Within PET-OMat-S (machine-learned potential), InZnNiLu(1 1 0) (F-43m) (4.6 Å thick film) is found to have a surface energy of 0.9 J/m^2.
Ga substituting for Si in Y2AlSi2 (Immm) (10% Ga) was studied in r2SCAN+rVV10, where its DOS within ~0.4 eV of EF equals 0.436 states/eV per atom.
Within DFT-r2SCAN, an atomically thin sheet of Ga2TeSe (remark: doubtful) is found to have an ionisation energy of 5.4 eV.
Within SevenNet-0 (machine-learned potential), Ti3HfO8 (Pm) is found to have a cell volume per atom of 18 Å3/atom.
PdPtSe4 (P21/c) was studied in DFT-PBE (remark: doubtful: the gap is so narrow that the bands may be crossed or inverted), where its theoretical minimum direct band gap equals 0.545 eV.
AlCuAg (Imm2) was studied in DFT-PBEsol, where its DOS within ~0.4 eV of EF equals 0.229 states/eV per atom, its isotropic shear modulus μ (Hill approximation) equals 35.00 GPa, its Young's modulus E in the Hill approximation equals 96.29 GPa and its νH equals 0.376.
LuIn3Al4O12 (R3) was studied in SevenNet-l3i5 (machine-learned potential), where its S-wave velocity of the polycrystalline material equals 3.758 km/s and its θD from elastic constants equals 568.0 K.
tetragonal WSi2(0 0 1) (I4/mmm) (3.9 Å thick film) was studied in DFT-PBEsol, where its average distance from each atom to its closest neighbor equals 2.520 Å, its film thickness measured between the outermost atomic centers equals 2.488 Å and its shortest interatomic distance d_min equals 2.488 Å.
Within PET-OMat-S (machine-learned potential), a neutral N vacancy (next to 3 Al and 3 Ga) in GaAl2N3 (P-3m1) (24-atom cell, from the pure elements) is found to have an energy of formation of 3.4 eV.
Cl on the Se site (6-fold site) in Sb4Se3Te3 (C2/m) (16.7% Cl substitution) was studied in r2SCAN+rVV10, where its cell length a equals 20.18 Å, its unit-cell edge length b equals 4.149 Å, its c-axis length equals 7.306 Å, its doped-site bond distance d_avg, averaged over the 6 nearest neighbours equals 3.097 Å and its volumetric strain based on volume per atom equals 1.230 %.
Within PET-OMat-S (machine-learned potential), Fe2Co3NiO8 (R-3m) is found to have a bulk modulus of 170 GPa.
Within DFT-HSE06, P on the Se site in a sheet of HfSe2 (7.14% P-doped, at an in-plane biaxial strain of -0.8%) is found to have a WF of 6.4 eV.
The (100) surface of Ga2PAs (Pmn21) (7.9 Å film) was studied in DFT-r2SCAN (remark: doubtful: it includes the strain energy of another functional's geometry), where its surface energy equals 0.8 J/m^2.
Within r2SCAN+D3(BJ), Li5Na3Se4 (P-43m) is found to have a cell volume per atom of 21 Å3/atom.
An atomically thin sheet of rhombohedral BN (4 layers thick) was studied in DFT-HSE06 (remark: doubtful), where its ionisation energy equals 6.7 eV.
Within PET-MAD-S 1.6 (machine-learned potential), Pt2PdMgN3F3 (Pm) (remark: doubtful: the cell and its end members may not have kept one structure) is found to have an energy of mixing ΔE_mix (reference states: MgPt3N3F3 and MgPd3N3F3, both in space group Pm) of -50.24 meV/atom.
Within DFT-PBE, CrSi2(1 1 0) (I4/mmm) (10.9 Å thick film) (remark: doubtful) is found to have a DOS within ~0.2 eV of EF of 0.649 states/eV per atom.
TiAg2BaS4 (I222) was studied in DFT-r2SCAN, where its theoretical minimum direct band gap equals 0.588 eV.
SnHfTi2S8 (C222) was studied in DFT-PBE, where its ΔEf equals -1.0 eV/atom.
tetragonal gamma-AlLiO2(0 0 1) (4.7 Å thick film) was studied in DFT-PBE, where its surface energy equals 1.6 J/m^2.
Within WC, a neutral Al-on-As antisite defect (next to 1 Al and 3 Ga) in AlGa4As5 (I-4) (30 atoms per supercell, pure elements as reference) (remark: doubtful: it includes the strain energy of another functional's geometry) is found to have an energy of formation of 2.8 eV.
rhombohedral AlBiO3 was studied in DFT-r2SCAN, where its cell volume per atom equals 11 Å3/atom.
Within DFT-PBE, VTiHfN3 (P3m1) (remark: doubtful) is found to have a bulk modulus of 267 GPa.
Bi on the Mo site in a sheet of MoTe2 (25% Bi substitution) was studied in DFT-PBEsol, where its thickness t measured between outermost atomic centres equals 4.242 Å, its doped-site bond distance d_avg, averaged over the 8 nearest neighbours equals 3.062 Å and its change in the in-plane area per atom equals 7.163 %.